Calculated properties

TiRh₄Al₅ (P4/mmm) | PET-OMAD-S (machine-learned potential) | G_Hill 90.98 GPa | E_VRH 230.4 GPa | elastic constant C11 283.1 GPa | elastic constant C12 103.1 GPa | elastic constant C13 120.1 GPa | elastic constant C33 228.5 GPa